With MACE-MPA-0+D3(BJ) (machine-learned potential), we obtain for neutral O in an interstitial position in cubic ordered CsI0.75Br0.25 (space group Im-3m, #229) (32 atoms per supercell, pure elements as reference) a formation energy E_f of 0.08 eV.

With PBEsol, we obtain for wurtzite tin carbide (11-20) (slab thickness 5.3 Å, H-passivated) a slab thickness between the outermost non-H nuclei of 3.537 angstrom and a minimum interatomic distance excluding H atoms of 2.156 angstrom.